DFT results

With evGW0@r2SCAN, we obtain for CaZnP (space group No. 12) a calculated smallest direct gap of 1.633 eV.

Calculations on Sr2CdSb2 (space group No. 36) with r2SCAN (remark: without LO-TO splitting) yield a highest zone-center phonon frequency of 153 cm-1.

Calculations on TiSn3S3Se5 (space group No. 156) (-0.8% [1-100] uniaxial strain) with r2SCAN+D3(BJ) (remark: doubtful) yield a lowest optical phonon at the zone centre (negative if imaginary) of 15.42 cm⁻¹.

Calculations on Zr2Zn (space group No. 139) with HSE06 (remark: doubtful: it includes the strain energy of another functional's geometry) yield a formation energy of -0.20 eV/atom.

Calculations on YAlWO6 (space group No. 149) with PET-OMAD-S+D3(BJ) (machine-learned potential) yield an elastic constant C44 of 83.46 GPa, a Poisson's ratio (Hill average) of 0.297, a longitudinal speed of sound in a polycrystal of 6.515 km/s, a transverse speed of sound in a polycrystal of 3.499 km/s and an elastic Debye temperature of 515.2 K.

Calculations on SrAg5 (space group No. 216) (under an applied pressure of 2 GPa) with HSE06 (remark: without LO-TO splitting) yield a highest zone-center phonon frequency of 216 cm-1.

Calculations on Pd4GeSi (space group P4/mmm) with PET-OMat-S (machine-learned potential) yield an elastic constant C44 of 46.37 GPa, a Poisson's ratio (Hill average) of 0.368, a longitudinal speed of sound in a polycrystal of 4.664 km/s, a transverse speed of sound in a polycrystal of 2.132 km/s and an elastic Debye temperature of 282.2 K.

Calculations on HfNi2Ga (space group No. 225) with PET-OMAD-S (machine-learned potential) yield a bulk modulus of 162 GPa.

Calculations on MgZn2S3 (space group No. 156) with r2SCAN yield a volume of 20.5 Å³/atom.

With r2SCAN, we obtain for Ca2SeF2 (space group No. 139) a formation energy of -3.42 eV/atom.

Calculations on Ga5N2P2As (space group No. 160) with MACE-MPA-0 (machine-learned potential) (remark: without LO-TO splitting) yield a highest zone-center phonon frequency of 540 cm-1.

Calculations on GaAl3N3As (space group No. 8) with LDA (remark: doubtful: it includes the strain energy of another functional's geometry) yield a formation energy of -0.85 eV/atom.

Calculations on Zr4Nb4Al3Ga (space group Amm2) with HSE12s (remark: doubtful: the cell and its end members may not have kept one structure) yield an energy of mixing from ZrNbGa and ZrNbAl in the I4/mmm structure of 0.609 meV/atom.

With r2SCAN, we obtain for Sc2YAl3N6 (space group No. 156) a mean electron effective mass of 0.41 m_e.

Calculations on Hf2ZrSnSe8 (space group No. 12) with SOGGA (remark: doubtful: it includes the strain energy of another functional's geometry) yield a formation energy of -1.02 eV/atom.

Calculations on Ta3Mo5 (space group No. 229) with PBEsol yield a Poisson's ratio (Hill average) of 0.326, a longitudinal speed of sound in a polycrystal of 5.438 km/s, a transverse speed of sound in a polycrystal of 2.764 km/s and an elastic Debye temperature of 365.6 K.